Calculated properties

| Formula | Case | Method | Work function Φ [eV] |
|---|---|---|---|
| Mn2HfP2 | (100) surface slab, slab thickness of about 8 Å, indexed in the ordered cell, Mn atoms nearest the surface replaced with Cr | PBEsol | 4.3 |